First-principles data

Within PET-OMat-S (machine-learned potential), ScNiAlN (P4/nmm) is found to have a GH of 59.10 GPa, a polycrystalline Young's modulus (Hill) of 155.1 GPa, a stiffness matrix element C11 of 176.0 GPa, a stiffness matrix element C12 of 121.7 GPa, a stiffness matrix element C13 of 102.3 GPa and a stiffness matrix element C33 of 237.6 GPa.

Within PET-OMat-S+D3(BJ) (machine-learned potential), S₄SeTeW₃ (#8) is found to have a GH of 36.22 GPa, a polycrystalline Young's modulus (Hill) of 90.32 GPa, a highest Gamma-point phonon wavenumber of the calculated cell of 414.4 1/cm, a formation energy referenced to the Cm phases of W₃Se₅Te and W₃S₅Te of -6.231 meV atom⁻¹ and a polycrystalline Poisson's ratio ν (Hill average) of 0.247.

RhTa (#51) was studied in SevenNet-0 (machine-learned potential), where its GH equals 19.49 GPa, its polycrystalline Young's modulus (Hill) equals 56.68 GPa, its polycrystalline Poisson's ratio ν (Hill average) equals 0.454, its longitudinal sound speed in the polycrystalline material equals 3.977 km s⁻¹, its transverse wave speed cT in a polycrystalline solid equals 1.153 km s⁻¹ and its Debye temperature from elastic constants equals 155.1 K.

Within PET-OMat-S (machine-learned potential), Hf₆Pt₃Re₂W (#65) is found to have a GH of 75.24 GPa, a polycrystalline Young's modulus (Hill) of 198.6 GPa, a highest Gamma-point phonon wavenumber of the calculated cell of 186.6 1/cm, a formation energy referenced to the P4/mmm phases of Hf₂RePt and Hf₂WPt of 2.418 meV atom⁻¹, a polycrystalline Poisson's ratio ν (Hill average) of 0.320 and a longitudinal sound speed in the polycrystalline material of 4.087 km s⁻¹.

Fe₂MnNi₉ (#65) was studied in SevenNet-l3i5 (machine-learned potential), where its GH equals 79.61 GPa, its polycrystalline Young's modulus (Hill) equals 207.8 GPa and its polycrystalline Poisson's ratio ν (Hill average) equals 0.305.

F₂HfO₆P₂ (#164) was studied in SevenNet-l3i5+D3(BJ) (machine-learned potential), where its GH equals 28.47 GPa, its polycrystalline Young's modulus (Hill) equals 67.81 GPa, its stiffness matrix element C11 equals 158.7 GPa, its stiffness matrix element C12 equals 53.75 GPa, its stiffness matrix element C13 equals 14.39 GPa and its stiffness matrix element C33 equals 17.70 GPa.

Within PET-MAD-S 1.6+D3(BJ) (machine-learned potential), BrCa₄SbTe₂ (#66) is found to have a GH of 26.32 GPa, a polycrystalline Young's modulus (Hill) of 63.70 GPa, a highest Gamma-point phonon wavenumber of the calculated cell of 235.6 1/cm, a polycrystalline Poisson's ratio ν (Hill average) of 0.210, a longitudinal sound speed in the polycrystalline material of 4.173 km s⁻¹ and a transverse wave speed cT in a polycrystalline solid of 2.528 km s⁻¹.

Within MACE-MPA-0 (machine-learned potential), As₄BiPbPd₁₄ (#65) is found to have a GH of 31.94 GPa, a polycrystalline Young's modulus (Hill) of 87.77 GPa, a highest Gamma-point phonon wavenumber of the calculated cell of 198.7 1/cm, a formation energy referenced to the I4/mmm phases of Pd₇BiAs₂ and Pd₇PbAs₂ of 0.463 meV atom⁻¹, a polycrystalline Poisson's ratio ν (Hill average) of 0.374 and a longitudinal sound speed in the polycrystalline material of 3.885 km s⁻¹.

Within PET-OMAD-S (machine-learned potential), Zr4AuAg (P4/mmm) is found to have a GH of 28.23 GPa, a polycrystalline Young's modulus (Hill) of 77.93 GPa, a stiffness matrix element C11 of 143.6 GPa, a stiffness matrix element C12 of 71.81 GPa, a stiffness matrix element C13 of 107.8 GPa and a stiffness matrix element C33 of 121.9 GPa.

Within PET-OMat-S (machine-learned potential), CaYRh2 (P4/mmm) is found to have a GH of 35.80 GPa, a polycrystalline Young's modulus (Hill) of 93.31 GPa, a stiffness matrix element C11 of 144.2 GPa, a stiffness matrix element C12 of 51.69 GPa, a stiffness matrix element C13 of 46.09 GPa and a stiffness matrix element C33 of 135.9 GPa.

Al₄PdY₅ (#123) was studied in PET-MAD-S 1.6 (machine-learned potential), where its GH equals 33.96 GPa, its polycrystalline Young's modulus (Hill) equals 86.70 GPa, its stiffness matrix element C11 equals 94.81 GPa, its stiffness matrix element C12 equals 49.28 GPa, its stiffness matrix element C13 equals 52.35 GPa and its stiffness matrix element C33 equals 84.36 GPa.

Within MACE-MPA-0 (machine-learned potential), Ge₃Pb₄SiSr₄ (#6) is found to have a GH of 10.75 GPa, a polycrystalline Young's modulus (Hill) of 29.39 GPa, a highest Gamma-point phonon wavenumber of the calculated cell of 175.2 1/cm, a formation energy referenced to the Pnma phases of SrPbSi and SrPbGe of -0.934 meV atom⁻¹, a polycrystalline Poisson's ratio ν (Hill average) of 0.368 and a longitudinal sound speed in the polycrystalline material of 2.776 km s⁻¹.

Within PET-OMAD-S (machine-learned potential), Rh₂ScSi₂ (#139) is found to have a GH of 76.44 GPa, a polycrystalline Young's modulus (Hill) of 198.9 GPa, a stiffness matrix element C11 of 250.8 GPa, a stiffness matrix element C12 of 124.4 GPa, a stiffness matrix element C13 of 118.3 GPa and a stiffness matrix element C33 of 275.1 GPa.

RuTe₃V (#148) was studied in PET-OMat-S (machine-learned potential), where its GH equals 29.76 GPa, its polycrystalline Young's modulus (Hill) equals 76.98 GPa, its stiffness matrix element C11 equals 95.37 GPa, its stiffness matrix element C12 equals 39.83 GPa, its stiffness matrix element C13 equals 52.46 GPa and its stiffness matrix element C33 equals 79.27 GPa.

Within MACE-MPA-0 (machine-learned potential), AgAu₄Mn (#123) (remark: not the ground state) is found to have a GH of 20.48 GPa, a polycrystalline Young's modulus (Hill) of 57.85 GPa, a stiffness matrix element C11 of 112.5 GPa, a stiffness matrix element C12 of 108.5 GPa, a stiffness matrix element C13 of 104.7 GPa and a stiffness matrix element C33 of 138.5 GPa.

CdHg₅S₂Se₂Te₂ (#5) was studied in PET-OMat-S (machine-learned potential), where its GH equals 13.98 GPa, its polycrystalline Young's modulus (Hill) equals 37.66 GPa, its highest Gamma-point phonon wavenumber of the calculated cell equals 234.2 1/cm, its formation energy referenced to the Imm2 phases of Cd₃SSeTe and Hg₃SSeTe equals -7.370 meV atom⁻¹, its polycrystalline Poisson's ratio ν (Hill average) equals 0.347 and its longitudinal sound speed in the polycrystalline material equals 2.908 km s⁻¹.

Within PET-OMAD-S (machine-learned potential), Ag₂Te₃ (#71) is found to have a GH of 10.97 GPa, a polycrystalline Young's modulus (Hill) of 30.73 GPa, a polycrystalline Poisson's ratio ν (Hill average) of 0.401, a longitudinal sound speed in the polycrystalline material of 3.038 km s⁻¹, a transverse wave speed cT in a polycrystalline solid of 1.236 km s⁻¹ and a Debye temperature from elastic constants of 137.7 K.

Within SevenNet-0+D3(BJ) (machine-learned potential), Bi₂F₂OS (#26) is found to have a GH of 17.22 GPa, a polycrystalline Young's modulus (Hill) of 45.21 GPa, a polycrystalline Poisson's ratio ν (Hill average) of 0.312, a longitudinal sound speed in the polycrystalline material of 2.767 km s⁻¹, a transverse wave speed cT in a polycrystalline solid of 1.445 km s⁻¹ and a Debye temperature from elastic constants of 187.5 K.

Within PET-MAD-S 1.6+D3(BJ) (machine-learned potential), C₂SiTi (#160) is found to have a GH of 104.3 GPa, a polycrystalline Young's modulus (Hill) of 264.2 GPa, a stiffness matrix element C11 of 370.5 GPa, a stiffness matrix element C12 of 107.4 GPa, a stiffness matrix element C13 of 82.18 GPa and a stiffness matrix element C33 of 412.5 GPa.

Au₃Ca₆Cu₅Sc₂ (#107) was studied in SevenNet-0 (machine-learned potential), where its GH equals 18.72 GPa, its polycrystalline Young's modulus (Hill) equals 50.30 GPa, its highest Gamma-point phonon wavenumber of the calculated cell equals 197.9 1/cm, its formation energy referenced to the P4/mmm phases of Ca₃ScAu₄ and Ca₃ScCu₄ equals 5.639 meV atom⁻¹, its polycrystalline Poisson's ratio ν (Hill average) equals 0.343 and its longitudinal sound speed in the polycrystalline material equals 3.643 km s⁻¹.

Within DFT-PBEsol, N₈Nb₃TaZn₂ (#166) is found to have a GH of 115.2 GPa, a polycrystalline Young's modulus (Hill) of 293.5 GPa, a highest Gamma-point phonon wavenumber of the calculated cell of 726.6 1/cm, a polycrystalline Poisson's ratio ν (Hill average) of 0.274, a longitudinal sound speed in the polycrystalline material of 7.209 km s⁻¹ and a transverse wave speed cT in a polycrystalline solid of 4.025 km s⁻¹.

CdGeTeO6 (P312) was studied in DFT-PBEsol, where its GH equals 55.14 GPa, its polycrystalline Young's modulus (Hill) equals 145.0 GPa, its stiffness matrix element C11 equals 284.5 GPa, its stiffness matrix element C12 equals 136.0 GPa and its stiffness matrix element C13 equals 70.99 GPa.

Within vdW-DF2, γ-H₄IN is found to have a GH of 5.91 GPa, a polycrystalline Young's modulus (Hill) of 15.14 GPa, a stiffness matrix element C11 of 20.03 GPa, a stiffness matrix element C12 of 14.22 GPa, a stiffness matrix element C13 of 4.18 GPa and a stiffness matrix element C33 of 19.79 GPa.

Within DFT (LDA), Ca₆GeO₂Si (#225) is found to have a GH of 57.86 GPa, a polycrystalline Young's modulus (Hill) of 136.8 GPa, a highest Gamma-point phonon wavenumber of the calculated cell of 411.2 1/cm, a polycrystalline Poisson's ratio ν (Hill average) of 0.182, a longitudinal sound speed in the polycrystalline material of 6.841 km s⁻¹ and a transverse wave speed cT in a polycrystalline solid of 4.266 km s⁻¹.

Within DFT-PBEsol, Al₅As₅In₂P₂ (#160) is found to have a GH of 36.47 GPa, a polycrystalline Young's modulus (Hill) of 93.31 GPa, a stiffness matrix element C11 of 126.1 GPa and a stiffness matrix element C12 of 45.95 GPa.

Within DFT-PBEsol, Ba2Ga2Al2Se5S3 (P1) is found to have a GH of 17.27 GPa, a polycrystalline Young's modulus (Hill) of 43.84 GPa, a highest Gamma-point phonon wavenumber of the calculated cell of 446.4 1/cm, a formation energy referenced to the P4/nbm phases of BaGaAlS₄ and BaGaAlSe₄ of 5.494 meV atom⁻¹, a polycrystalline Poisson's ratio ν (Hill average) of 0.269 and a longitudinal sound speed in the polycrystalline material of 3.593 km s⁻¹.

Within rigid-ion Morse (force field), Ba₂O₆SrZn₃ (#5) is found to have a GH of 28.92 GPa, a polycrystalline Young's modulus (Hill) of 77.13 GPa, a highest Gamma-point phonon wavenumber of the calculated cell of 726.7 1/cm, a formation energy referenced to the P3121 phases of BaZnO₂ and SrZnO₂ of -0.845 meV atom⁻¹, a polycrystalline Poisson's ratio ν (Hill average) of 0.334 and a longitudinal sound speed in the polycrystalline material of 4.585 km s⁻¹.

Within DFT-r2SCAN, AlH₆K₂Li (#225) is found to have a GH of 28.02 GPa, a polycrystalline Young's modulus (Hill) of 65.73 GPa, a stiffness matrix element C11 of 56.28 GPa, a stiffness matrix element C12 of 22.07 GPa, a stiffness matrix element C44 of 39.01 GPa and a polycrystalline Poisson's ratio ν (Hill average) of 0.173.

Within rVV10, In2ZrF6 (P-3m1) is found to have a GH of 8.38 GPa, a polycrystalline Young's modulus (Hill) of 22.21 GPa, a stiffness matrix element C11 of 31.50 GPa and a stiffness matrix element C12 of 24.04 GPa.

Ti2Ta2C3 (C2/m) was studied in PET-OMAD-S (machine-learned potential), where its GH equals 138.6 GPa, its polycrystalline Young's modulus (Hill) equals 342.3 GPa, its polycrystalline Poisson's ratio ν (Hill average) equals 0.235, its longitudinal sound speed in the polycrystalline material equals 6.361 km s⁻¹, its transverse wave speed cT in a polycrystalline solid equals 3.743 km s⁻¹ and its Debye temperature from elastic constants equals 541.9 K.

FeH₄Rb₂ (#139) was studied in MACE-MPA-0 (machine-learned potential), where its GH equals 5.83 GPa, its polycrystalline Young's modulus (Hill) equals 15.59 GPa, its stiffness matrix element C11 equals 21.80 GPa, its stiffness matrix element C12 equals 13.05 GPa, its stiffness matrix element C13 equals 10.68 GPa and its stiffness matrix element C33 equals 31.23 GPa.

Within PET-OMAD-S (machine-learned potential), Mo₃N₄V (#187) is found to have a GH of 154.9 GPa, a polycrystalline Young's modulus (Hill) of 401.2 GPa, a stiffness matrix element C11 of 515.9 GPa, a stiffness matrix element C12 of 190.8 GPa, a stiffness matrix element C13 of 230.6 GPa and a stiffness matrix element C33 of 624.2 GPa.